DFT-PBE predicts that Ba3Mg4Cd2Sb6 (P-3m1) has a net magnetization of 0.00 μ_B/atom. DFT-r2SCAN predicts that marcasite-type iron diselenide has a net magnetization of 0.00 μ_B/atom. r2SCAN+rVV10 gives IrSr₃I₃ (#214) a net magnetization of 0.00 μ_B/atom. DFT-r2SCAN gives TaCsSe₃ (#194) a net magnetization of 0.00 μ_B/atom. DFT-r2SCAN predicts that Y2Fe2Co9Ni6 (R-3m) has a net magnetization of 1.24 μ_B/atom. r2SCAN+U predicts that Fe₂CuY₄O₁₂ (#2) has a net magnetization of 0.00 μ_B/atom. DFT-HSE06 gives HfThO₄ (#88) a net magnetization of 0.00 μ_B/atom. r2SCAN+U gives MnNiF₄ (#3) a net magnetization of 0.83 μ_B/atom. DFT-r2SCAN gives Mn₅MgAs₄ (#8) a net magnetization of 0.00 μ_B/atom. DFT-r2SCAN predicts that Cs₃Si₂O₈H₅ (#8) has a net magnetization of 0.00 μ_B/atom. DFT-PBE predicts that Li2TiO3 (Cmc21) has a net magnetization of 0.00 μ_B/atom. DFT-PBE gives HfW2O8 (P-3m1) a net magnetization of 0.00 μ_B/atom.